[PBEsol] Ru replacing Si at the (101) twin boundary in NiSi with the MnP structure, solute coverage of one atom per 1.01 nm² (remark: not checked against measurements; may depend strongly on the coverage; the solute relaxes over 1 Å off that site): E_seg at the most stable segregation site, relative to a substitutional site in bulk NiSi (negative if bound) = -1.16 eV